Relaxed structures from a DFT study of an N vacancy near the interface of Al2O3 on Al0.25Ga0.75N(0001)

They can include metastable forms and reference structures, such as a clean host or a free molecule. Learned potentials proposed many of the starting structures, and made any amorphous part.

A reaction's end (Al71Ga56H5N74O79, charge +2), relaxed in r2SCAN:
285
Lattice="11.4785 0 0 -0.4415 11.47 0 -0.3357 -0.4538 23.5157" pbc="T T T"
N 3.483 0.903 0.024
N 5.594 3.238 0.005
N 2.512 4.011 0.118
N 10.902 4.819 0.134
N 0.794 10.098 0.072
N 0.343 1.7 0.202
N 8.712 2.452 0.161
N 4.729 6.309 0.215
N 6.93 8.578 0.201
N 6.535 0.182 0.31
N 1.736 7.09 0.279
N 10.027 7.843 0.346
N 3.946 9.348 0.258
N 9.108 10.943 0.333
Al 5.171 1.476 0.729
Ga 2.168 2.188 0.743
Ga 10.477 3.015 0.785
Ga 7.356 3.733 0.795
Ga 4.294 4.483 0.785
Ga 1.211 5.272 0.823
Ga 2.559 10.637 0.781
Ga 10.953 11.352 0.822
Al 8.278 0.738 0.892
Ga 9.558 6.028 0.895
Ga 6.542 6.791 0.892
Al 3.481 7.599 0.867
Ga 0.36 8.366 0.879
Ga 8.669 9.119 0.925
Al 5.66 9.852 0.873
N 5.168 1.415 2.663
N 2.146 2.181 2.704
N 10.509 2.982 2.72
N 7.391 3.74 2.734
N 4.306 4.504 2.728
N 3.39 7.572 2.741
N 5.658 9.907 2.75
N 2.548 10.68 2.729
N 8.235 0.702 2.762
N 1.228 5.316 2.762
N 9.601 6.026 2.811
N 6.511 6.817 2.801
N 0.386 8.317 2.805
N 8.719 9.106 2.829
N 10.943 11.383 2.756
Al 3.438 0.944 3.347
Al 6.497 0.201 3.352
Ga 0.363 1.705 3.375
Ga 8.739 2.477 3.392
Ga 5.616 3.203 3.353
Ga 2.537 3.985 3.361
Ga 10.951 4.751 3.415
Ga 7.823 5.518 3.42
Ga 4.727 6.293 3.39
Al 1.675 7.057 3.395
Ga 10.065 7.834 3.419
Ga 6.949 8.613 3.446
Ga 3.865 9.378 3.368
Ga 0.804 10.13 3.415
Ga 9.16 10.909 3.412
N 6.518 0.189 5.244
N 3.405 0.905 5.255
N 0.311 1.73 5.32
N 8.783 2.484 5.33
N 5.64 3.223 5.292
N 2.541 3.985 5.302
N 7.808 5.553 5.346
N 4.788 6.322 5.328
N 1.662 7.044 5.283
N 3.838 9.395 5.307
N 0.824 10.135 5.35
N 10.927 4.714 5.356
N 10.032 7.849 5.352
N 6.987 8.575 5.378
N 9.169 10.848 5.353
Ga 8.281 0.685 5.944
Ga 5.173 1.435 5.918
Ga 7.412 3.737 5.943
Ga 4.314 4.513 5.911
Ga 9.608 6.035 5.946
Al 6.524 6.818 5.933
Ga 3.423 7.592 5.936
Ga 5.628 9.882 5.935
Al 2.55 10.641 5.936
Ga 11.388 -0.075 5.975
Ga 2.098 2.198 5.956
Al 10.506 2.964 5.967
Ga 1.224 5.264 5.969
Ga 0.349 8.337 5.956
Al 8.734 9.098 5.954
N 4.272 4.5 7.841
N 6.533 6.814 7.81
N 8.756 9.105 7.84
N 2.57 10.611 7.83
N -0.056 -0.047 7.924
N 8.287 0.71 7.892
N 5.164 1.449 7.86
N 2.062 2.231 7.925
N 10.502 2.909 7.868
N 7.441 3.703 7.883
N 1.256 5.231 7.934
N 9.622 6.018 7.877
N 3.434 7.63 7.878
N 0.352 8.321 7.895
N 5.586 9.881 7.875
Ga 5.63 3.239 8.448
Ga 4.758 6.305 8.425
Ga 6.506 0.196 8.513
Ga 3.398 0.924 8.515
Al 0.335 1.691 8.546
Al 8.754 2.452 8.471
Al 2.576 3.972 8.485
Ga 10.912 4.724 8.515
Ga 7.842 5.529 8.475
Ga 1.682 7.058 8.518
Ga 10.062 7.801 8.517
Ga 6.964 8.623 8.452
Al 3.857 9.383 8.483
Ga 0.812 10.101 8.545
Ga 9.198 10.891 8.512
N 4.769 6.28 10.339
N 8.785 2.469 10.35
N 5.609 3.27 10.38
N 2.659 3.978 10.39
N 7.819 5.538 10.418
N 6.943 8.694 10.382
N 3.858 9.415 10.378
N 6.469 0.203 10.472
N 3.374 0.889 10.48
N 0.309 1.68 10.49
N 10.886 4.699 10.483
N 1.698 7.031 10.487
N 10.068 7.765 10.459
N 0.855 10.049 10.507
N 9.218 10.888 10.454
Ga 7.413 3.718 10.908
Ga 1.246 5.201 10.887
Ga 5.131 1.51 11.02
Al 10.469 2.93 11.036
Al 4.387 4.562 10.982
Ga 6.506 6.86 10.956
Ga 3.498 7.597 10.98
Ga 8.751 9.11 10.997
Al 5.603 9.903 10.988
Ga 8.286 0.689 11.067
Ga 2.09 2.226 11.052
Ga 0.346 8.261 11.143
Al 2.557 10.602 11.114
Ga -0.057 -0.182 11.186
Ga 9.549 6.011 11.161
H 8.327 0.716 12.601
O 7.348 3.363 12.739
O 4.753 4.758 12.743
O 1.205 4.986 12.721
O 6.595 7.315 12.729
O 5.351 9.879 12.729
O 4.744 2.006 12.842
O 3.864 7.461 12.789
O 9.061 8.962 12.82
O 10.43 2.969 12.863
O 2.601 10.793 12.916
O 1.872 2.403 12.976
O 9.017 6.11 12.994
O 0.248 7.878 13.047
O -0.243 10.718 12.992
Al 8.155 7.639 13.538
Al 5.698 3.377 13.588
Al 0.54 3.552 13.645
Al 8.781 2.829 13.709
Al 5.322 8.266 13.688
Al 3.991 6.011 13.804
Al 0.868 6.378 13.766
Al 4.184 10.703 13.813
Al 10.57 9.182 13.93
Al 3.322 2.143 13.959
Al 1.144 11.153 14.18
O 8.687 1.277 14.622
O -0.33 5.364 14.591
O 2.414 6.158 14.681
O 6.962 8.548 14.749
O 5.54 0.376 14.807
O 4.112 3.534 14.808
Al 9.365 5.699 14.754
O 5.101 6.75 14.931
O 4.245 9.284 14.863
O 3.082 0.707 15.019
O 0.424 0.8 15.043
O 9.036 3.947 15.009
O 9.62 7.605 14.962
O 6.671 2.892 15.056
O 0.773 9.658 15.13
O 9.474 10.179 15.118
Al 10.156 0.429 15.239
Al 7.038 1.08 15.417
O 0.87 3.346 15.391
O 7.55 5.854 15.516
Al 7.989 9.547 15.826
Al 6.516 7.224 15.996
Al 7.51 4.125 16.095
Al 4.51 0.738 16.325
Al -0.076 4.73 16.302
Al 2.368 6.344 16.444
O 7.255 11.008 16.407
Al 0.515 1.919 16.506
Al 4.311 3.854 16.524
Al 4.038 9.016 16.548
O 10.297 1.258 16.776
O 9.788 5.709 16.751
Al 9.66 7.501 16.841
O 2.522 8.09 16.762
Al 1.008 9.121 16.771
O 6.133 1.339 17.026
O 0.773 6.088 16.952
O 7.999 8.176 16.97
O 3.813 2.271 17.126
O 5.904 4.415 17.102
O 5.323 7.94 17.233
O 3.295 5.107 17.329
O 10.825 8.776 17.292
O 3.94 10.653 17.293
O -0.217 3.398 17.536
O 8.49 3.704 17.61
Al 7.14 0.286 17.923
Al 9.591 2.37 17.929
O 1.474 1.29 17.966
Al 9.14 5.268 18.394
O 1.57 9.793 18.381
Al 2.997 2.117 18.644
O 8.463 1.109 18.652
Al 5.865 4.561 18.848
O 9.72 7.109 18.83
Al 5.081 7.598 18.953
Al 10.258 9.192 18.955
Al 1.486 -0.129 19.117
O 5.88 10.703 19.095
O 2.086 3.565 19.217
Al 2.95 5.192 19.246
O 8.668 10.016 19.238
Al 4.054 10.574 19.195
O -0.66 10.916 19.173
Al 0.231 3.389 19.331
O 7.487 5.208 19.341
O 3.745 8.727 19.286
O 3.34 0.525 19.447
O 4.697 5.921 19.352
O 1.707 6.536 19.409
O 10.53 2.073 19.485
O 10.606 4.854 19.462
Al 1.945 8.349 19.534
Al 9.821 0.391 19.564
O 4.917 3.314 19.639
Al -0.183 6.573 19.665
Al 7.089 9.609 19.739
O 6.512 7.995 19.841
O 0.104 8.416 19.948
O 1.543 -0.347 21.03
Al 7.741 5.166 21.051
O 6.714 1.961 21.224
O 0.53 3.568 21.22
O 3.109 4.995 21.181
O 3.954 10.562 21.185
O 9.28 0.546 21.304
Al 5.175 2.703 21.336
O 3.388 2.174 21.432
O 10.805 6.287 21.446
O 2.034 8.593 21.355
O 8.876 3.86 21.469
O 7.225 9.674 21.518
Al 3.134 0.365 21.57
O 8.036 6.804 21.641
O 4.809 7.606 21.61
O 10.012 9.194 21.64
Al 0.457 9.511 21.641
O 6.025 4.877 21.684
Al 8.318 2.05 21.784
Al 2.233 3.543 21.755
Al 10.59 4.495 21.753
Al 6.617 7.998 21.781
Al 4.428 5.9 21.868
Al 3.649 8.962 21.911
Al 9.653 7.469 22.041
Al 8.74 10.405 22.032
H 6.2 4.646 22.634
H -0.002 1.22 22.696
H 6.232 -0.295 22.8
H 1.36 6.67 22.774

A reaction's end (Al71Ga56H5N74O79, charge +2), relaxed in r2SCAN:
285
Lattice="11.4785 0 0 -0.4415 11.47 0 -0.3357 -0.4538 23.5157" pbc="T T T"
N 3.488 0.901 0.016
N 5.605 3.189 0.011
N 2.524 4.013 0.123
N 10.922 4.825 0.137
N 0.793 10.099 0.06
N 0.347 1.698 0.196
N 8.714 2.423 0.162
N 4.732 6.301 0.24
N 6.924 8.571 0.183
N 6.538 0.164 0.309
N 1.741 7.09 0.28
N 10.03 7.838 0.326
N 3.945 9.339 0.256
N 9.107 10.931 0.324
Al 5.168 1.454 0.737
Ga 2.177 2.188 0.738
Ga 10.493 3.023 0.785
Ga 7.338 3.713 0.766
Ga 4.313 4.47 0.783
Ga 1.224 5.272 0.831
Ga 2.56 10.636 0.771
Ga 10.956 11.35 0.816
Al 8.279 0.715 0.9
Ga 9.568 6.013 0.902
Ga 6.533 6.77 0.879
Al 3.484 7.591 0.871
Ga 0.365 8.364 0.871
Ga 8.667 9.106 0.919
Al 5.656 9.834 0.877
N 5.172 1.402 2.667
N 2.149 2.175 2.701
N 10.513 2.978 2.716
N 7.396 3.737 2.711
N 4.315 4.491 2.727
N 3.392 7.566 2.745
N 2.549 10.675 2.723
N 10.944 11.378 2.749
N 8.236 0.692 2.763
N 1.236 5.311 2.768
N 9.609 6.022 2.814
N 6.517 6.806 2.791
N 0.388 8.313 2.797
N 8.721 9.098 2.821
N 5.66 9.896 2.751
Al 3.439 0.937 3.347
Ga 5.623 3.194 3.35
Al 6.499 0.189 3.356
Ga 0.367 1.699 3.372
Ga 8.742 2.473 3.384
Ga 2.544 3.978 3.361
Ga 10.959 4.747 3.417
Ga 7.829 5.511 3.414
Ga 4.732 6.285 3.386
Al 1.678 7.053 3.397
Ga 10.07 7.828 3.419
Ga 6.952 8.601 3.443
Ga 3.865 9.372 3.368
Ga 0.806 10.125 3.41
Ga 9.164 10.899 3.412
N 6.521 0.182 5.245
N 3.406 0.9 5.254
N 0.312 1.725 5.317
N 8.784 2.479 5.323
N 5.646 3.216 5.288
N 2.544 3.98 5.301
N 7.811 5.546 5.341
N 4.792 6.316 5.324
N 1.662 7.04 5.283
N 3.84 9.391 5.306
N 0.825 10.13 5.346
N 10.929 4.708 5.357
N 10.034 7.845 5.351
N 6.99 8.568 5.374
N 9.171 10.842 5.351
Ga 8.284 0.68 5.942
Ga 5.175 1.429 5.917
Ga 7.415 3.732 5.942
Ga 4.318 4.508 5.909
Ga 9.61 6.031 5.946
Al 6.527 6.811 5.932
Ga 3.425 7.586 5.934
Ga 5.63 9.874 5.935
Al 2.551 10.636 5.936
Ga 11.39 -0.08 5.975
Ga 2.1 2.193 5.956
Al 10.507 2.959 5.966
Ga 1.227 5.259 5.97
Ga 0.35 8.333 5.957
Al 8.735 9.093 5.955
N 4.274 4.496 7.839
N 6.535 6.81 7.809
N 8.756 9.101 7.84
N 2.569 10.607 7.829
N -0.056 -0.051 7.923
N 8.29 0.707 7.89
N 5.165 1.445 7.858
N 2.062 2.228 7.924
N 10.503 2.905 7.866
N 7.443 3.699 7.881
N 1.256 5.227 7.934
N 9.623 6.015 7.876
N 3.434 7.625 7.877
N 0.352 8.318 7.896
N 5.587 9.877 7.873
Ga 5.631 3.235 8.447
Ga 4.76 6.301 8.424
Ga 6.508 0.192 8.511
Ga 3.399 0.92 8.513
Al 0.335 1.688 8.547
Al 8.755 2.448 8.473
Al 2.577 3.969 8.486
Ga 10.913 4.72 8.516
Ga 7.843 5.526 8.477
Ga 1.682 7.054 8.519
Ga 10.062 7.797 8.519
Ga 6.965 8.619 8.454
Al 3.857 9.38 8.481
Ga 0.811 10.098 8.546
Ga 9.198 10.887 8.514
N 4.769 6.279 10.338
N 8.786 2.465 10.351
N 5.609 3.268 10.378
N 2.659 3.976 10.392
N 7.817 5.536 10.419
N 6.942 8.693 10.383
N 3.859 9.413 10.375
N 6.471 0.2 10.469
N 3.373 0.886 10.476
N 0.309 1.678 10.489
N 10.884 4.697 10.484
N 1.696 7.027 10.489
N 10.066 7.763 10.46
N 0.853 10.047 10.508
N 9.217 10.887 10.457
Ga 7.414 3.715 10.909
Ga 1.243 5.197 10.893
Ga 5.132 1.506 11.015
Al 10.469 2.928 11.041
Al 4.388 4.561 10.982
Ga 6.505 6.859 10.96
Ga 3.497 7.596 10.978
Ga 8.75 9.109 11.002
Al 5.601 9.903 10.991
Ga 8.286 0.687 11.072
Ga 2.089 2.223 11.051
Ga 0.345 8.258 11.145
Al 2.557 10.599 11.111
Ga -0.057 -0.182 11.189
Ga 9.547 6.01 11.166
H 8.322 0.715 12.608
O 7.35 3.36 12.738
O 4.757 4.763 12.74
O 1.189 4.979 12.726
O 6.593 7.322 12.73
O 5.346 9.889 12.731
O 4.748 1.999 12.834
O 3.866 7.467 12.785
O 9.062 8.964 12.826
O 10.429 2.965 12.867
O 2.597 10.79 12.909
O 1.87 2.395 12.976
O 9.014 6.114 12.997
O 0.24 7.878 13.049
O -0.245 10.725 12.998
Al 8.153 7.642 13.543
Al 5.697 3.374 13.586
Al 8.781 2.83 13.718
Al 0.54 3.541 13.655
Al 5.318 8.276 13.688
Al 3.989 6.018 13.8
Al 0.854 6.374 13.769
Al 4.177 10.716 13.82
Al 3.325 2.13 13.948
Al 10.573 9.186 13.935
Al 1.148 11.151 14.182
O 8.705 1.283 14.642
O -0.343 5.37 14.605
O 2.407 6.169 14.671
O 5.548 0.381 14.812
O 4.107 3.527 14.785
Al 9.354 5.703 14.762
O 6.962 8.552 14.752
O 5.096 6.76 14.929
O 4.238 9.292 14.862
O 3.098 0.687 15.002
O 9.03 3.953 15.012
O 9.606 7.604 14.977
O 0.448 0.802 15.064
O 6.674 2.89 15.052
O 0.77 9.653 15.129
O 9.485 10.183 15.125
Al 10.179 0.433 15.258
Al 7.044 1.083 15.419
O 0.867 3.351 15.402
O 7.542 5.857 15.52
Al 7.999 9.543 15.825
Al 6.51 7.229 15.995
Al 7.503 4.125 16.102
Al 4.511 0.746 16.332
Al -0.092 4.734 16.315
Al 2.35 6.35 16.433
O 7.262 11.004 16.404
Al 0.555 1.922 16.543
Al 4.281 3.852 16.497
Al 4.036 9.025 16.548
O 10.328 1.234 16.809
O 9.768 5.702 16.788
O 2.521 8.096 16.768
Al 1.007 9.126 16.773
O 0.753 6.108 16.945
Al 9.648 7.489 16.863
O 6.141 1.34 17.033
O 7.993 8.182 16.984
O 3.806 2.268 17.109
O 5.878 4.42 17.078
O 5.326 7.958 17.232
O 3.257 5.093 17.296
O 10.827 8.763 17.3
O 3.953 10.659 17.3
O -0.221 3.397 17.544
O 8.492 3.69 17.602
Al 7.149 0.279 17.912
Al 9.602 2.371 17.924
O 1.52 1.346 18.016
O 1.576 9.822 18.376
Al 9.114 5.249 18.45
O 8.458 1.11 18.657
Al 3.184 2.218 18.75
Al 5.766 4.569 18.818
O 9.694 7.101 18.865
Al 5.07 7.598 18.945
Al 10.283 9.215 18.952
Al 1.516 -0.079 19.113
O 5.903 10.7 19.102
O 2.084 3.597 19.233
Al 2.909 5.223 19.24
O 8.686 10.018 19.218
Al 4.074 10.579 19.198
O -0.635 10.929 19.182
Al 0.249 3.367 19.332
O 4.638 5.931 19.271
O 3.752 8.742 19.29
O 7.439 5.052 19.388
O 1.692 6.567 19.387
Al 9.83 0.384 19.537
O 3.399 0.546 19.482
O 10.523 2.067 19.493
O 4.782 3.238 19.526
O 10.622 4.847 19.48
Al 1.945 8.373 19.523
Al -0.183 6.576 19.65
Al 7.111 9.577 19.7
O 6.521 7.965 19.832
O 0.107 8.431 19.943
O 1.571 -0.318 21.028
Al 7.432 4.3 20.96
O 6.896 2.518 21.122
O 0.536 3.545 21.23
O 3.076 5.035 21.188
O 3.991 10.561 21.205
O 9.253 0.506 21.284
O 2.035 8.614 21.344
O 3.416 2.225 21.45
Al 5.145 2.946 21.413
O 10.847 6.305 21.444
O 9.022 3.75 21.48
O 5.811 4.739 21.538
O 7.222 9.654 21.487
Al 3.175 0.392 21.552
O 4.789 7.579 21.599
O 10.012 9.196 21.622
Al 0.475 9.539 21.627
Al 10.625 4.517 21.74
O 7.998 6.768 21.72
Al 8.451 2.022 21.814
Al 2.227 3.571 21.756
Al 6.562 8 21.751
Al 4.465 5.846 21.892
Al 3.649 8.953 21.908
Al 9.7 7.477 22.02
Al 8.729 10.374 22.028
H 7.875 6.31 22.59
H 0.021 1.224 22.689
H 6.214 -0.355 22.801
H 1.373 6.663 22.774

A reaction's end (Al71Ga56H5N74O79, charge +2), relaxed in r2SCAN:
285
Lattice="11.4785 0 0 -0.4415 11.47 0 -0.3357 -0.4538 23.5157" pbc="T T T"
N 3.494 0.902 0.014
N 5.596 3.219 0.034
N 8.699 2.444 0.121
N 2.518 4.012 0.12
N 10.886 4.817 0.055
N 0.795 10.095 0.063
N 0.351 1.689 0.184
N 4.736 6.299 0.237
N 6.925 8.577 0.201
N 6.535 0.172 0.307
N 1.733 7.085 0.272
N 10.017 7.836 0.339
N 3.943 9.335 0.253
N 9.105 10.935 0.329
Al 5.172 1.473 0.734
Ga 2.179 2.185 0.731
Ga 10.493 3.004 0.752
Ga 7.32 3.76 0.777
Ga 4.306 4.475 0.792
Ga 1.203 5.266 0.802
Ga 2.563 10.636 0.769
Ga 10.957 11.345 0.816
Al 8.272 0.723 0.897
Ga 9.534 6.024 0.89
Ga 6.531 6.783 0.876
Al 3.481 7.589 0.866
Ga 0.355 8.361 0.866
Ga 8.664 9.108 0.929
Al 5.652 9.843 0.876
N 5.168 1.406 2.667
N 2.145 2.176 2.696
N 10.506 2.979 2.688
N 7.39 3.739 2.721
N 4.305 4.497 2.735
N 1.22 5.31 2.743
N 3.388 7.566 2.741
N 2.547 10.677 2.72
N 10.941 11.38 2.748
N 8.233 0.699 2.758
N 9.604 6.022 2.804
N 6.515 6.809 2.79
N 0.383 8.314 2.794
N 8.717 9.102 2.829
N 5.656 9.901 2.751
Al 3.436 0.939 3.344
Al 6.494 0.194 3.354
Ga 0.361 1.703 3.363
Ga 8.737 2.478 3.38
Ga 5.616 3.197 3.351
Ga 2.533 3.981 3.353
Ga 10.949 4.745 3.405
Ga 7.825 5.513 3.416
Ga 4.728 6.288 3.387
Al 1.671 7.051 3.386
Ga 10.067 7.828 3.416
Ga 6.946 8.605 3.443
Ga 3.86 9.373 3.365
Ga 0.804 10.125 3.408
Ga 9.161 10.904 3.411
N 6.518 0.185 5.244
N 3.402 0.902 5.252
N 0.307 1.728 5.309
N 8.782 2.482 5.319
N 5.64 3.219 5.29
N 2.537 3.983 5.295
N 10.924 4.708 5.347
N 7.807 5.549 5.341
N 4.788 6.319 5.325
N 1.658 7.038 5.275
N 10.031 7.846 5.349
N 3.836 9.392 5.305
N 0.822 10.132 5.344
N 6.985 8.57 5.375
N 9.168 10.845 5.35
Ga 8.28 0.683 5.941
Ga 5.17 1.431 5.916
Ga 7.411 3.734 5.94
Ga 4.311 4.51 5.906
Ga 9.607 6.031 5.943
Al 6.523 6.814 5.932
Ga 3.42 7.588 5.931
Ga 5.626 9.877 5.934
Al 2.547 10.638 5.934
Ga 11.387 -0.077 5.971
Ga 2.095 2.196 5.951
Al 10.504 2.961 5.963
Ga 1.221 5.26 5.965
Ga 0.347 8.333 5.953
Al 8.732 9.095 5.953
N 4.269 4.497 7.837
N 6.532 6.811 7.809
N 8.754 9.103 7.839
N 2.566 10.608 7.828
N -0.058 -0.049 7.922
N 8.287 0.709 7.89
N 5.162 1.446 7.858
N 2.058 2.229 7.92
N 10.5 2.907 7.863
N 7.441 3.7 7.88
N 1.253 5.228 7.93
N 9.621 6.015 7.874
N 3.431 7.627 7.875
N 0.349 8.319 7.893
N 5.584 9.878 7.873
Ga 5.628 3.237 8.445
Ga 4.756 6.302 8.423
Ga 6.505 0.194 8.511
Ga 3.395 0.922 8.513
Al 0.332 1.689 8.546
Al 8.753 2.45 8.471
Al 2.573 3.969 8.483
Ga 10.91 4.721 8.515
Ga 7.841 5.527 8.475
Ga 1.679 7.055 8.516
Ga 10.059 7.798 8.517
Ga 6.963 8.621 8.453
Al 3.855 9.381 8.481
Ga 0.809 10.099 8.545
Ga 9.196 10.889 8.513
N 4.768 6.279 10.337
N 8.785 2.467 10.35
N 5.607 3.269 10.377
N 2.657 3.976 10.39
N 7.816 5.537 10.418
N 6.942 8.694 10.383
N 3.857 9.414 10.375
N 6.469 0.202 10.471
N 3.37 0.888 10.478
N 0.307 1.68 10.49
N 10.883 4.697 10.483
N 1.695 7.028 10.487
N 10.064 7.763 10.459
N 0.851 10.048 10.508
N 9.216 10.888 10.457
Ga 7.411 3.716 10.909
Ga 1.243 5.198 10.89
Ga 5.129 1.508 11.016
Al 10.467 2.929 11.042
Al 4.386 4.561 10.981
Ga 6.505 6.86 10.958
Ga 3.496 7.597 10.978
Ga 8.749 9.11 11.002
Al 5.601 9.903 10.991
Ga 8.284 0.69 11.07
Ga 2.086 2.225 11.056
Ga 0.343 8.259 11.142
Al 2.555 10.6 11.113
Ga -0.058 -0.18 11.19
Ga 9.546 6.01 11.163
H 8.324 0.723 12.607
O 7.347 3.358 12.739
O 4.752 4.758 12.742
O 1.196 4.981 12.723
O 6.597 7.322 12.73
O 5.348 9.886 12.732
O 4.745 1.999 12.837
O 3.867 7.465 12.784
O 9.066 8.965 12.828
O 10.427 2.964 12.869
O 2.598 10.792 12.912
O 1.866 2.399 12.985
O 9.016 6.111 12.996
O 0.241 7.879 13.046
O -0.245 10.734 13.001
Al 8.158 7.641 13.543
Al 5.696 3.371 13.588
Al 8.777 2.821 13.718
Al 0.533 3.551 13.661
Al 5.321 8.272 13.688
Al 3.989 6.015 13.8
Al 0.856 6.376 13.763
Al 4.179 10.712 13.82
Al 10.577 9.19 13.936
Al 3.324 2.133 13.954
Al 1.149 11.156 14.185
O 8.705 1.276 14.648
O -0.337 5.356 14.592
O 2.406 6.169 14.671
O 5.544 0.377 14.816
O 4.11 3.525 14.797
Al 9.357 5.693 14.757
O 6.968 8.548 14.754
O 5.1 6.755 14.926
O 4.239 9.287 14.861
O 3.094 0.691 15.009
O 9.028 3.945 15.012
O 9.616 7.596 14.975
O 0.45 0.794 15.085
O 6.675 2.883 15.053
O 0.772 9.651 15.123
O 9.487 10.181 15.133
Al 10.178 0.433 15.271
Al 7.043 1.076 15.424
O 0.857 3.346 15.414
O 7.544 5.85 15.522
Al 8.001 9.539 15.833
Al 6.513 7.223 15.995
Al 7.499 4.12 16.102
Al 4.507 0.745 16.338
Al -0.086 4.732 16.309
Al 2.353 6.351 16.432
O 7.261 11 16.41
Al 4.288 3.848 16.513
Al 4.039 9.024 16.548
Al 0.555 1.923 16.556
O 10.327 1.252 16.817
O 9.779 5.686 16.765
O 2.521 8.096 16.768
Al 1.012 9.13 16.767
O 0.753 6.108 16.941
Al 9.66 7.481 16.858
O 6.138 1.338 17.036
O 8.004 8.172 16.984
O 3.799 2.264 17.122
O 5.888 4.401 17.097
O 5.327 7.952 17.225
O 3.264 5.102 17.297
O 10.829 8.767 17.294
O 3.954 10.655 17.303
O -0.233 3.423 17.571
O 8.484 3.69 17.613
Al 7.14 0.273 17.921
Al 9.587 2.371 17.94
O 1.494 1.378 18.057
Al 9.134 5.242 18.421
O 1.573 9.829 18.369
O 8.458 1.098 18.656
Al 3.227 2.232 18.785
Al 5.813 4.538 18.846
O 9.727 7.048 18.83
Al 5.071 7.588 18.936
Al 10.306 9.251 18.936
Al 1.531 -0.071 19.122
O 5.909 10.673 19.092
O 2.102 3.604 19.235
Al 2.928 5.224 19.24
O 8.698 10.004 19.219
Al 4.085 10.57 19.208
O -0.63 10.955 19.178
Al 0.278 3.323 19.329
O 7.473 5.157 19.335
O 4.664 5.916 19.277
O 3.748 8.728 19.283
O 1.689 6.56 19.389
Al 9.824 0.382 19.546
O 3.403 0.538 19.477
O 10.487 2.085 19.524
O 4.79 3.238 19.522
Al 1.947 8.374 19.517
O 10.585 4.801 19.593
Al -0.177 6.596 19.655
Al 7.12 9.563 19.705
O 6.508 7.964 19.829
O 0.106 8.442 19.926
O 1.58 -0.334 21.029
O 6.657 1.975 21.148
Al 7.501 5.21 21.059
O 0.56 3.514 21.226
O 3.09 5.029 21.189
O 3.985 10.536 21.196
O 9.253 0.478 21.284
O 2.033 8.592 21.342
O 3.426 2.215 21.435
Al 5.205 2.887 21.385
O 10.853 6.35 21.447
O 5.871 4.737 21.505
O 7.232 9.648 21.491
Al 3.19 0.383 21.551
O 8.784 3.95 21.588
Al 10.681 4.561 21.634
O 7.995 6.789 21.65
O 4.809 7.563 21.611
O 10.018 9.174 21.636
Al 0.473 9.522 21.633
Al 8.204 1.834 21.78
Al 2.256 3.555 21.756
Al 6.59 8 21.783
Al 4.477 5.829 21.894
Al 3.652 8.931 21.903
Al 9.632 7.458 22.036
Al 8.743 10.35 22.035
H 8.696 3.999 22.572
H 0.023 1.211 22.678
H 6.2 -0.323 22.797
H 1.372 6.676 22.767
